Calculated properties

Crystal, Symmetry, Theory, Result
ThCr2Si2-type SrCo2Si2, I4/mmm, r2SCAN meta-GGA, rms atomic displacement of strontium per Cartesian direction at 298 K 0.080 angstrom; rms atomic displacement of cobalt per Cartesian direction at 298 K 0.071 angstrom; rms atomic displacement of silicon per Cartesian direction at 298 K 0.080 angstrom
Sc5AgTe8, F-43m, r2SCAN+rVV10, rms atomic displacement of silver per Cartesian direction at 298 K 0.140 angstrom; rms atomic displacement of scandium per Cartesian direction at 298 K 0.123 angstrom; rms atomic displacement of tellurium per Cartesian direction at 298 K 0.120 angstrom
PtNi2S6, C2/m, r2SCAN+rVV10, rms atomic displacement of nickel per Cartesian direction at 298 K 0.079 angstrom; rms atomic displacement of platinum per Cartesian direction at 298 K 0.074 angstrom; rms atomic displacement of sulfur per Cartesian direction at 298 K 0.087 angstrom
La3ONSe2, C2/m, r2SCAN meta-GGA, rms atomic displacement of lanthanum per Cartesian direction at 298 K 0.082 angstrom; rms atomic displacement of oxygen per Cartesian direction at 298 K 0.093 angstrom; rms atomic displacement of nitrogen per Cartesian direction at 298 K 0.090 angstrom; rms atomic displacement of selenium per Cartesian direction at 298 K 0.105 angstrom
CdO, F-43m, r2SCAN meta-GGA, rms atomic displacement of cadmium per Cartesian direction at 298 K 0.107 angstrom; rms atomic displacement of oxygen per Cartesian direction at 298 K 0.104 angstrom
Ni8GeSi7, P-1, r2SCAN meta-GGA, rms atomic displacement of nickel per Cartesian direction at 298 K 0.067 angstrom; rms atomic displacement of germanium per Cartesian direction at 298 K 0.067 angstrom; rms atomic displacement of silicon per Cartesian direction at 298 K 0.070 angstrom
ZrCuGe2, P4/nmm, r2SCAN meta-GGA, rms atomic displacement of zirconium per Cartesian direction at 298 K 0.064 angstrom; rms atomic displacement of copper per Cartesian direction at 298 K 0.083 angstrom; rms atomic displacement of germanium per Cartesian direction at 298 K 0.075 angstrom
GaNb3P6O24, R3, r2SCAN meta-GGA, rms atomic displacement of gallium per Cartesian direction at 298 K 0.074 angstrom; rms atomic displacement of niobium per Cartesian direction at 298 K 0.065 angstrom; rms atomic displacement of phosphorus per Cartesian direction at 298 K 0.073 angstrom; rms atomic displacement of oxygen per Cartesian direction at 298 K 0.114 angstrom
MgBaSe2, Pnma, r2SCAN+rVV10, rms atomic displacement of barium per Cartesian direction at 298 K 0.104 angstrom; rms atomic displacement of magnesium per Cartesian direction at 298 K 0.122 angstrom; rms atomic displacement of selenium per Cartesian direction at 298 K 0.102 angstrom
LaSbO4, C2/c, r2SCAN meta-GGA, rms atomic displacement of lanthanum per Cartesian direction at 298 K 0.068 angstrom; rms atomic displacement of antimony per Cartesian direction at 298 K 0.059 angstrom; rms atomic displacement of oxygen per Cartesian direction at 298 K 0.081 angstrom
LaAsP4, P2_1/m, r2SCAN meta-GGA, rms atomic displacement of lanthanum per Cartesian direction at 298 K 0.093 angstrom; rms atomic displacement of arsenic per Cartesian direction at 298 K 0.103 angstrom; rms atomic displacement of phosphorus per Cartesian direction at 298 K 0.099 angstrom
BaSm2PdO5, P4/mbm, r2SCAN meta-GGA, rms atomic displacement of barium per Cartesian direction at 298 K 0.089 angstrom; rms atomic displacement of samarium per Cartesian direction at 298 K 0.065 angstrom; rms atomic displacement of palladium per Cartesian direction at 298 K 0.060 angstrom; rms atomic displacement of oxygen per Cartesian direction at 298 K 0.091 angstrom
Tl2PbZrS4, C2/c, r2SCAN+rVV10, rms atomic displacement of thallium per Cartesian direction at 298 K 0.152 angstrom; rms atomic displacement of lead per Cartesian direction at 298 K 0.124 angstrom; rms atomic displacement of zirconium per Cartesian direction at 298 K 0.098 angstrom; rms atomic displacement of sulfur per Cartesian direction at 298 K 0.109 angstrom
Pd3NiCaO8, R-3m, r2SCAN+U, rms atomic displacement of calcium per Cartesian direction at 298 K 0.097 angstrom; rms atomic displacement of nickel per Cartesian direction at 298 K 0.080 angstrom; rms atomic displacement of palladium per Cartesian direction at 298 K 0.069 angstrom; rms atomic displacement of oxygen per Cartesian direction at 298 K 0.083 angstrom
MgIn2B2O6, P-1, r2SCAN meta-GGA, rms atomic displacement of magnesium per Cartesian direction at 298 K 0.087 angstrom; rms atomic displacement of indium per Cartesian direction at 298 K 0.089 angstrom; rms atomic displacement of boron per Cartesian direction at 298 K 0.083 angstrom; rms atomic displacement of oxygen per Cartesian direction at 298 K 0.094 angstrom
Zn4O3S, I-42m, r2SCAN meta-GGA, rms atomic displacement of zinc per Cartesian direction at 298 K 0.094 angstrom; rms atomic displacement of oxygen per Cartesian direction at 298 K 0.087 angstrom; rms atomic displacement of sulfur per Cartesian direction at 298 K 0.090 angstrom
VTi2O5, C2/c, r2SCAN+U, rms atomic displacement of titanium per Cartesian direction at 298 K 0.065 angstrom; rms atomic displacement of vanadium per Cartesian direction at 298 K 0.062 angstrom; rms atomic displacement of oxygen per Cartesian direction at 298 K 0.073 angstrom
alpha-Pt3Nb, -, r2SCAN meta-GGA, rms atomic displacement of niobium per Cartesian direction at 298 K 0.060 angstrom; rms atomic displacement of platinum per Cartesian direction at 298 K 0.063 angstrom
MoWCu2Sr4O12, P4/m, r2SCAN meta-GGA, rms atomic displacement of strontium per Cartesian direction at 298 K 0.090 angstrom; rms atomic displacement of copper per Cartesian direction at 298 K 0.073 angstrom; rms atomic displacement of tungsten per Cartesian direction at 298 K 0.060 angstrom; rms atomic displacement of molybdenum per Cartesian direction at 298 K 0.062 angstrom; rms atomic displacement of oxygen per Cartesian direction at 298 K 0.096 angstrom
Ir2SrB2, Fddd, r2SCAN meta-GGA, rms atomic displacement of strontium per Cartesian direction at 298 K 0.082 angstrom; rms atomic displacement of iridium per Cartesian direction at 298 K 0.058 angstrom; rms atomic displacement of boron per Cartesian direction at 298 K 0.077 angstrom
Pd3Sr2O8, R-3m, r2SCAN meta-GGA, rms atomic displacement of strontium per Cartesian direction at 298 K 0.082 angstrom; rms atomic displacement of palladium per Cartesian direction at 298 K 0.067 angstrom; rms atomic displacement of oxygen per Cartesian direction at 298 K 0.084 angstrom
YFe4Al8, I4/mmm, r2SCAN meta-GGA, rms atomic displacement of yttrium per Cartesian direction at 298 K 0.069 angstrom; rms atomic displacement of iron per Cartesian direction at 298 K 0.064 angstrom; rms atomic displacement of aluminum per Cartesian direction at 298 K 0.075 angstrom
TiCsI3, C2/c, r2SCAN+U+rVV10, rms atomic displacement of cesium per Cartesian direction at 298 K 0.207 angstrom; rms atomic displacement of titanium per Cartesian direction at 298 K 0.148 angstrom; rms atomic displacement of iodine per Cartesian direction at 298 K 0.169 angstrom
CaSn2O5, Cmcm, r2SCAN meta-GGA, rms atomic displacement of calcium per Cartesian direction at 298 K 0.076 angstrom; rms atomic displacement of tin per Cartesian direction at 298 K 0.064 angstrom; rms atomic displacement of oxygen per Cartesian direction at 298 K 0.093 angstrom
CdAs2, P4_12_12, r2SCAN+rVV10, rms atomic displacement of cadmium per Cartesian direction at 298 K 0.128 angstrom; rms atomic displacement of arsenic per Cartesian direction at 298 K 0.109 angstrom
InVP2O8, C2/m, r2SCAN+U, rms atomic displacement of indium per Cartesian direction at 298 K 0.074 angstrom; rms atomic displacement of vanadium per Cartesian direction at 298 K 0.065 angstrom; rms atomic displacement of phosphorus per Cartesian direction at 298 K 0.063 angstrom; rms atomic displacement of oxygen per Cartesian direction at 298 K 0.082 angstrom
inverse spinel Ga2CoO4, Imma, r2SCAN+U, rms atomic displacement of cobalt per Cartesian direction at 298 K 0.065 angstrom; rms atomic displacement of gallium per Cartesian direction at 298 K 0.061 angstrom; rms atomic displacement of oxygen per Cartesian direction at 298 K 0.068 angstrom
KClO4, Pnma, r2SCAN meta-GGA, rms atomic displacement of potassium per Cartesian direction at 298 K 0.169 angstrom; rms atomic displacement of chlorine per Cartesian direction at 298 K 0.141 angstrom; rms atomic displacement of oxygen per Cartesian direction at 298 K 0.188 angstrom
Al3ScN4, Cm, r2SCAN meta-GGA, rms atomic displacement of scandium per Cartesian direction at 298 K 0.061 angstrom; rms atomic displacement of aluminum per Cartesian direction at 298 K 0.060 angstrom; rms atomic displacement of nitrogen per Cartesian direction at 298 K 0.064 angstrom
AuGaO2, P63/mmc, r2SCAN meta-GGA, rms atomic displacement of gold per Cartesian direction at 298 K 0.074 angstrom; rms atomic displacement of gallium per Cartesian direction at 298 K 0.065 angstrom; rms atomic displacement of oxygen per Cartesian direction at 298 K 0.070 angstrom
Cs3Ho2Br9, R-3c, r2SCAN+rVV10, rms atomic displacement of cesium per Cartesian direction at 298 K 0.183 angstrom; rms atomic displacement of holmium per Cartesian direction at 298 K 0.135 angstrom; rms atomic displacement of bromine per Cartesian direction at 298 K 0.170 angstrom
Ac2NI2Cl, Ibam, r2SCAN+rVV10, rms atomic displacement of actinium per Cartesian direction at 298 K 0.095 angstrom; rms atomic displacement of nitrogen per Cartesian direction at 298 K 0.096 angstrom; rms atomic displacement of iodine per Cartesian direction at 298 K 0.125 angstrom; rms atomic displacement of chlorine per Cartesian direction at 298 K 0.110 angstrom